At the r²SCAN+U level, MnO₅Se₂ [Pbcn, no. 60] shows a calculated minimum direct band gap of 2.77 eV. At the HSE06 level, CsNpO₈V₂ [C2/m, no. 12] shows a calculated minimum direct band gap of 2.60 eV. According to HSE06, Al₂AmCmO₆ [Imm2, no. 44] has a calculated minimum direct band gap of 3.15 eV. According to HSE06, AlS [C2/m, no. 12] has a calculated minimum direct band gap of 3.55 eV and a calculated band gap in the presence of spin-orbit coupling of 2.60 eV. At the r²SCAN+rVV10 level, C5H5ClN2 [P21/c] shows a calculated minimum direct band gap of 3.26 eV. At the HSE06 level, AlMgS₄Ti [Imma, no. 74] shows a calculated minimum direct band gap of 1.83 eV. According to HSE06, LiIrCdH6 [F-43m] has a calculated minimum direct band gap of 5.21 eV, a calculated band gap in the presence of spin-orbit coupling of 4.42 eV and a calculated smallest same-k valence-to-conduction gap with SOC of 4.95 eV. According to r2SCAN, B₈CuHo₂O₁₆ [Pbam, no. 55] (remark: 4f levels left out) has a calculated minimum direct band gap of 1.83 eV. At the HSE06 level, Cs₂NiS₄Ta [Fddd, no. 70] shows a calculated minimum direct band gap of 2.58 eV and a calculated band gap in the presence of spin-orbit coupling of 2.58 eV. According to r2SCAN, CsZn2AsH2 [Cmcm] has a calculated minimum direct band gap of 2.24 eV. At the GW (G0W0@r²SCAN) level, O₄SiV₂ [Fd3̄m, no. 227] shows a calculated minimum direct band gap of 2.38 eV, a calculated band gap in the presence of spin-orbit coupling of 2.38 eV, a QP weight at the VBM of 0.69 and a renormalisation factor Z at the conduction-band minimum of 0.73. According to HSE06, Ba₂InSe₅Tb [Cmc2₁, no. 36] (remark: 4f levels left out) has a calculated minimum direct band gap of 2.02 eV. According to HSE06, BrFGe [P2₁/m, no. 11] has a calculated minimum direct band gap of 3.62 eV and a calculated band gap in the presence of spin-orbit coupling of 3.27 eV. At the r2SCAN level, Nd2Pd2O7 [Fd-3m] (remark: 4f levels left out) shows a calculated minimum direct band gap of 1.37 eV. At the r²SCAN+rVV10 level, Ga₄MgMnSe₈ [C2, no. 5] shows a calculated minimum direct band gap of 2.22 eV. According to HSE06, Br₈Ce₂LiTl [P2/m, no. 10] has a calculated minimum direct band gap of 3.86 eV. At the r2SCAN level, AgCu₃O₄ [P4₂/m, no. 84] shows a calculated minimum direct band gap of 0.47 eV. According to HSE06, BaLa2F8 [P4/mmm] has a calculated minimum direct band gap of 8.81 eV and a calculated band gap in the presence of spin-orbit coupling of 8.79 eV. At the HSE06 level, CoF₆Fr₂Rb [Immm, no. 71] shows a calculated minimum direct band gap of 4.09 eV and a calculated band gap in the presence of spin-orbit coupling of 4.02 eV. At the GW (G0W0@r²SCAN) level, HfMgO₃ [R3̄, no. 148] shows a calculated minimum direct band gap of 7.62 eV, a QP weight at the VBM of 0.79, a renormalisation factor Z at the conduction-band minimum of 0.84, a calculated band gap in the presence of spin-orbit coupling of 7.59 eV and a calculated smallest same-k valence-to-conduction gap with SOC of 7.59 eV. At the HSE06 level, Br₆MgPmTl [P3̄1c, no. 163] (remark: 4f levels left out) shows a calculated minimum direct band gap of 4.29 eV, a calculated band gap in the presence of spin-orbit coupling of 4.22 eV and a calculated smallest same-k valence-to-conduction gap with SOC of 4.22 eV. At the HSE06 level, KO₂₄P₆RbTi₄ [R3̄, no. 148] shows a calculated minimum direct band gap of 4.51 eV and a calculated band gap in the presence of spin-orbit coupling of 4.49 eV. At the HSE06 level, Ag₂BrCl₄ [C2/m, no. 12] shows a calculated minimum direct band gap of 0.49 eV, a calculated band gap in the presence of spin-orbit coupling of 0.45 eV and a calculated smallest same-k valence-to-conduction gap with SOC of 0.49 eV. According to HSE06, Br₈Ca₃Mg [R3̄m, no. 166] has a calculated minimum direct band gap of 5.17 eV and a calculated band gap in the presence of spin-orbit coupling of 5.07 eV. According to HSE06, ordered Tl₂Te₀.₅Se₀.₅ [P2₁/m, no. 11] has a calculated minimum direct band gap of 1.02 eV, a calculated band gap in the presence of spin-orbit coupling of 0.54 eV and a calculated smallest same-k valence-to-conduction gap with SOC of 0.84 eV. According to HSE06, C₇H₁₄ClN₁₀O₆Sm [P1̄, no. 2] (remark: 4f levels left out) has a calculated minimum direct band gap of 5.36 eV. At the HSE06 level, Zn2As2O7 [C2/m] shows a calculated minimum direct band gap of 4.64 eV and a calculated band gap in the presence of spin-orbit coupling of 4.17 eV. According to HSE06, F₈O₂SbTc [P2₁/c, no. 14] has a calculated minimum direct band gap of 5.02 eV, a calculated band gap in the presence of spin-orbit coupling of 4.99 eV and a calculated smallest same-k valence-to-conduction gap with SOC of 4.99 eV. At the HSE06 level, CaCl₆K₂ [C2/m, no. 12] shows a calculated minimum direct band gap of 4.06 eV and a calculated band gap in the presence of spin-orbit coupling of 4.03 eV. According to HSE06, Mg₂P₂Zn [P3m1, no. 156] has a calculated minimum direct band gap of 2.21 eV and a calculated band gap in the presence of spin-orbit coupling of 1.64 eV. According to HSE06, C₂H₄O₂N₂ [P2₁/c, no. 14] has a calculated minimum direct band gap of 4.82 eV and a calculated band gap in the presence of spin-orbit coupling of 4.82 eV. According to HSE06, Br₈Ca₃Ge [R3̄m, no. 166] has a calculated minimum direct band gap of 4.36 eV and a calculated band gap in the presence of spin-orbit coupling of 4.03 eV.